Calculated properties

ordered YClI1.5Br0.5 in P1, no. 1, lattice fixed to that of Sc2Cl2I3Br
functional: HSE06+D3(BJ)
remark: without LO-TO splitting
maximum zone-center phonon frequency (no LO-TO splitting): 274 cm-1

MoVS2Se2 in P3m1, at 1 GPa
functional: rVV10
remark: without LO-TO splitting
maximum zone-center phonon frequency (no LO-TO splitting): 407 cm-1

Zr2Pt2GePb in R3m, no. 160
functional: PBEsol
remark: without LO-TO splitting
maximum zone-center phonon frequency (no LO-TO splitting): 230 cm-1

ordered Ta0.5Nb0.5Pt in C2/m, no. 12, +2.4% biaxial strain in (001), no Poisson relaxation
functional: PBEsol
remark: without LO-TO splitting
maximum zone-center phonon frequency (no LO-TO splitting): 201 cm-1

SrCu2GaSn in Imm2, on the lattice of SrAg2GaSn
functional: PET-MAD-S 1.6 (machine-learned potential)
remark: without LO-TO splitting
maximum zone-center phonon frequency (no LO-TO splitting): 154 cm-1

TiWSi2C4 in P3m1, no. 156
functional: PET-OMAD-S (machine-learned potential)
remark: without LO-TO splitting
maximum zone-center phonon frequency (no LO-TO splitting): 788 cm-1

ordered In0.6Al0.4Sb0.4As0.6 in R3m, no. 160, uniaxial strain ∥ [1-100]: -1%
functional: PBEsol
remark: without LO-TO splitting
maximum zone-center phonon frequency (no LO-TO splitting): 354 cm-1

SrFeCoP2 in I-4m2, no. 119
functional: PBEsol
remark: without LO-TO splitting
maximum zone-center phonon frequency (no LO-TO splitting): 418 cm-1

Hf5Ta in P-62m, no. 189
functional: PET-OMat-S (machine-learned potential)
remark: without LO-TO splitting
maximum zone-center phonon frequency (no LO-TO splitting): 141 cm-1

Li3Tl in Fm-3m, no. 225, +0.5% isotropic strain within the (111) plane
functional: PET-OMAD-S (machine-learned potential)
remark: without LO-TO splitting
maximum zone-center phonon frequency (no LO-TO splitting): 345 cm-1

CuPd2In in Fm-3m, no. 225, lattice fixed to that of HfPd2In
functional: HISS
remark: without LO-TO splitting
maximum zone-center phonon frequency (no LO-TO splitting): 132 cm-1

Mg2Sc2Cu4B in I4/mmm, no. 139
functional: PET-OMat-S (machine-learned potential)
remark: without LO-TO splitting
maximum zone-center phonon frequency (no LO-TO splitting): 554 cm-1